DFT results

Q: What does DFT-LDA give for a (100)-oriented monoclinic W3Ge2Si4 surface in C2/m, #12 (17.8-Å-thick slab)?
A: The density of states within about 0.2 eV of the Fermi level is 0.316 states/eV per atom.

Task: estimate the DFT (PBEsol) result for tetragonal YNi2B2C (yttrium nickel borocarbide) in I4/mmm, #139.
Answer: density of states within about 0.2 eV of the Fermi level 0.475 states/eV per atom

Task: estimate the r2SCAN meta-GGA result for the (110) surface of W in Im-3m (8.9 Å film).
Answer: density of states within about 0.2 eV of the Fermi level 0.671 states/eV per atom

Q: What does DFT (PBEsol) give for a (010)-oriented orthorhombic HfTa2Nb2C5 surface in Imm2, #44 (4.5-Å-thick slab) (remark: doubtful: the k-mesh, or the interpolation on it, may be too coarse)?
A: The density of states within about 0.2 eV of the Fermi level is 0.366 states/eV per atom.